Calculated properties

Co1 La1 Zn1 (#187) was studied in PBEsol+DMFT, where its max. long-lived d moment (PM state) equals 0.381 μB, its highest instantaneous on-site magnetic moment of the d electrons equals 1.458 μB and its quasiparticle mass enhancement equals 1.428.

Within PBEsol+DMFT, ScCo2Sn (Fm-3m) (at 20 GPa) is found to have a max. long-lived d moment (PM state) of 0.388 μB, a highest instantaneous on-site magnetic moment of the d electrons of 1.383 μB and a quasiparticle mass enhancement of 1.774.